Compound	Space group	System	Theory	Remark	Hf-177 isotropic HFCC [MHz]	¹⁷⁷Hf anisotropic hyperfine parameter b (A∥ = a + 2b) [MHz]
HfO2	Pca21	Al on Hf's site next to interstitial H, charge -1, spin 1/2, about C1 symmetry, nucleus: Hf with 7 O at 2.04 to 2.26 Å, 3.22 Å from the atom with the most spin	DD-PBE0 on HSE06 geometries	hardly checked against measurements for such a metal; this charge is never the stable one; the electron may be partly the host's own; the orbital term is left out, and may be large; the isotropic part lacks core polarization	1.81	8.24